Calculated properties

- gaseous IrCp(N2), name: (cyclopentadienyl)(dinitrogen)iridium: G0W0@ωB97X-D3(BJ)//ωB97X-D3(BJ) (remark: not checked against measurements) binding energy of occupied level 1 (counted from the highest, with levels of like energy grouped) 6.8 eV, binding energy of occupied level 2 (counted from the highest, with levels of like energy grouped) 6.9 eV, binding energy of occupied level 3 (counted from the highest, with levels of like energy grouped) 7.8 eV, binding energy of occupied level 4 (counted from the highest, with levels of like energy grouped) 8.4 eV, binding energy of occupied level 5 (counted from the highest, with levels of like energy grouped) 8.9 eV, binding energy of occupied level 6 (counted from the highest, with levels of like energy grouped) 10.0 eV
- a free-standing (111) film of 6 cation layers cut from polar orthorhombic (Pca21) HfO2, polar axis c, with 1 × (OH⁻ added on the positive face and H⁺ added on the negative face), doped with 2 N for O and 1 O vacancy per 45 Å² cell, dopants in the outermost cation layer at the polarization's negative face: LDA on r²SCAN+rVV10 geometries (remark: not checked against measurements; includes a lasting rearrangement of the host; sensitive to the arrangement of H) change on doping in the vacuum-level step (polarization's positive face minus polarization's negative face) -0.29 eV